Crystal & Case & Method & Remark & Result \\
\hline
amorphous SiO2 with 4.1 OH/nm² & reaction OH* + APTES → C9H22NO3Si* + H2O (APTES = (3-aminopropyl)triethoxysilane), 1.45 nm² surface unit cell & r2SCAN+rVV10 & this method missed its lab check on barriers; a lower path may exist; one patch of a glass that a learned potential made; the slab has a lower form & activation barrier from the adsorbed state 1.66 eV; TS energy relative to separated reactants -0.10 eV \\
amorphous HfO2 with 6.7 OH per nm² & reaction [C4H9O3P]H* + Hf(OtBu)4 → [C4H9O3P]Hf(OtBu)3* + tBuOH (Hf(OtBu)4 = tetrakis(tert-butoxo)hafnium) at a full inhibitor layer of butylphosphonic acid (bound by BuPO3H2 + OH* → PC4H10O3* + H2O; 3.3 per nm²), less one molecule per cell,, 1.19 nm² cell & r2SCAN+rVV10 & not checked against measurements; crowded by its periodic images; one patch of a glass that a learned potential made & activation barrier from the adsorbed state 0.79 eV \\
otherwise H-covered Si(110) & reaction SiH3CH3(g) → SiH2CH3* + H* (dissociative adsorption) at two top atoms that surface each other across a trough (bare Si and bare Si), 1.25 nm² cell & rev-vdW-DF2//r2SCAN+rVV10 & r2SCAN+rVV10 missed its lab check on barriers & activation energy from the adsorbed state 0.04 eV; transition state energy with respect to the isolated reactants -0.37 eV; backward reaction barrier 2.02 eV; overall activation energy, largest rise from any state to a later one 0.04 eV \\
Si0.5Ge0.5(100) with coadsorbed OH (on every dimer Si) and H (on every dimer Ge) in an alternating-side pattern along the row & etch step (*Ge)(*GeH)(*Si)Si(OH) + HF(g) + HF(g) → (*GeH)(*Si)SiF(OH) + *GeH + HF(g) (HF breaking the Si-Ge back bond, with a second HF as the proton's relay), reacting Si initially bonded to O (1.66 Å), Si (2.36 Å), Ge (2.39 Å) and Ge (2.47 Å), breaking the 2.39 Å bond, cell area 1.22 nm² & HSE06-D3(BJ)//r2SCAN+rVV10 & r2SCAN+rVV10 missed its lab check on barriers; one random arrangement of the alloy & activation energy from the adsorbed state 1.84 eV; barrier height relative to the separated reactants 0.52 eV; activation energy of the reverse reaction starting from the adsorbed products 1.44 eV \\